Computed values

Cr4Al2SiC (P-6m2), under 6 GPa; BEEF-vdW; density of states within about 0.4 eV of the Fermi energy: 0.927 states/eV per atom; DOS spin polarization near EF: 1.38 %; maximum site-projected spin moment: 0.427 μ_B
C28Cl14O6 (P2_1/c); HSEsol; computed electronic band gap: 1.28 eV